DFT results

## LiBaSb (space group P63/mmc)
the study of doping limits (r²SCAN+rVV10, against HSE06's band edges) results
p-type doping limit relative to the valence band maximum: -0.62 eV
n-type doping limit below the CBM: -0.54 eV

## 4-fold vacancy in ZrO₂ (Δμ(O) = −1.85 eV)
DFT-HSE06 results
remark: Fermi level 2 eV below the conduction edge
formation energy: 4.12 eV

## Ti₂CuCd (space group No. 123)
DFT-r2SCAN results
remark: the magnetic order is undecided
maximum magnetic moment on an individual atom: 0.77 Bohr magnetons
net magnetization: 0.00 T
magnitude of the spin polarization at the Fermi level: 0.0 %
FM stabilisation energy against the most favourable competing order: -3 meV per magnetic atom

## Ca₂ZrTiO₆ (space group No. 146)
DFT-r2SCAN results
density: 4.26 g/cm³
cohesive energy of the solid: 6.65 eV atom⁻¹

## PbVO₃Cl (space group No. 62)
r²SCAN+rVV10 results
density: 6.08 g/cm³
E_hull (compound itself excluded from the hull): -15 meV atom⁻¹
cohesive energy of the solid: 5.12 eV atom⁻¹

## OV (q = 0) in zinc-blende SiC with Ge in three cap positions and strain components (+0.3%, +0.3%, −2%)
r²SCAN with broken-symmetry determinants results
ES − ET: 0.20 eV

## Ca4Bi2Se (space group I-42d), interstitial H
r²SCAN+rVV10, against HSE06's band edges results
donor CTL below the CB minimum: 1.39 eV

## La₈Ni₄Zn₂Sn₂H (space group No. 121), no spin
DFT-r2SCAN results
density: 6.73 g/cm³
cohesive energy of the solid: 4.09 eV atom⁻¹
electronic DOS g(EF): 0.841 per eV per atom